Computed values

r2SCAN+U gives NaZnCrF6 [P-31c] a mean Bader effective charge Q_B of Na of 0.92 e, a mean Bader effective charge Q_B of Zn of 1.51 e, a mean Bader effective charge Q_B of Cr of 2.05 e and a mean Bader effective charge Q_B of F of -0.75 e.
DFT (r2SCAN) gives YCaSi4 [Immm] a ħω_p (intraband, unscreened) of 5.60 eV, a smallest eigenvalue of the unscreened plasma frequency tensor of 3.79 eV, a lowest plasmon energy ħω_pl of 15.05 eV, a Q_LSP (−ε′/ε″) at 633 nm of 1.0, a solar-weighted absorptance of an optically thick sample of 33 % and a T_vis of a 10 nm film of 33 %.
DFT (r2SCAN) gives Sc5ZrSn3 [P63/mcm] a computed bandgap of 0.0 eV.
DFT (r2SCAN) gives Al4Pt3Y2Si [P-4m2] an average Bader volume per Y atom of 15.6 Å³, an average Bader volume per Pt atom of 33.1 Å³, an average Bader volume per Al atom of 7.0 Å³ and an average Bader volume per Si atom of 23.1 Å³.
r2SCAN+U shifted to the HSE06 gap predicts that Sc2NiB4O10 [P2_1/c] has a refractive index for 589 nm light polarised parallel to the b-axis of 1.88, a refractive index at 589 nm in a direction 28° from the a axis of 1.90 and a RI at 589 nm (29° from the c axis) of 1.93.
DFT (r2SCAN) gives La10S19 [P4_2/n] a band-gap shift per unit pressure of -21.0 meV/GPa, a computed dE_g/d ln V of 1.58 eV, a computed change in the smallest direct energy gap per unit volumetric strain of 1.58 eV and a modulus of hydrostatic compression of 75.4 GPa.
DFT (r2SCAN) predicts that In2Au5Sb2 [P-1] has an electronic density of states at the Fermi level N(E_F) of 0.36 per eV per atom.
DFT (r2SCAN) gives GeRuSe [Pmn2_1] a n(Ge 4s) per atom summed over filled states of 1.5, an occupied Ge 4s band center relative to the valence band maximum of -7.87 eV, a n(Ge 4p) per atom summed over filled states of 2.5, an occupied Ge 4p band center relative to the valence band maximum of -2.78 eV, a n(Ru 4d) per atom summed over filled states of 7.3 and an occupied Ru 4d band center relative to the valence band maximum of -2.06 eV.